Simulation summary

| Compound | Symmetry | Case | Method | Remark | E$_f$ [eV per atom] |
|---|---|---|---|---|---|
| S8 Sn2 Ti1 W1 | C2/m | - | PBEsol | - | -0.65 |
| Ge1 Mn3 | I4/mmm | - | HSE06 | doubtful: it includes the strain energy of another functional's geometry | 0.31 |
| Ag2 Au1 Rb1 S2 | C2/m | C2/m order with 33% unlike pairs | PBEsol | - | -0.41 |
| Al2 In4 Sr3 | C2/m | - | AM05 | doubtful: it includes the strain energy of another functional's geometry | -0.40 |
| Pd3 Sn4 | R$\bar{3}$m | - | r2SCAN | - | -0.42 |
| Y2NiO4 | I4/mmm | - | r2SCAN | - | -2.92 |
| Ag2 Mg2 P4 Sr3 | P$\bar{3}$m1 | - | PBEsol | - | -0.87 |
| Ga1 Ni2 Pt1 Sc4 | R$\bar{3}$m | - | r2SCAN+rVV10 | - | -0.75 |
| Cs1 Na2 S1 Se3 Ta1 | Cm | - | HSE06 | - | -1.21 |
| Ag1 Au3 In2 Sn3 | P3m1 | - | SevenNet-l3i5 (machine-learned potential) | - | -0.17 |
| HfTaVN3 | P3m1 | - | r2SCAN | - | -1.37 |
| Ni1 Pd1 Si1 | P4/nmm | - | TPSS | doubtful: it includes the strain energy of another functional's geometry | -0.68 |
| Hg3 Se3 Te1 Zn1 | Pmm2 | - | PBEsol | - | -0.26 |
| Ag1 Cl3 K1 | R$\bar{3}$c | - | OFR2 | doubtful: it includes the strain energy of another functional's geometry | -1.18 |
| I6 Mg1 Sr2 | C2/m | - | PET-MAD-S 1.6+D3(BJ) (machine-learned potential) | - | -1.94 |
| ordered Bi$_2$Se$_{0.5}$S$_{0.5}$ | P$\bar{3}$m1 | - | optPBE-vdW | - | -0.19 |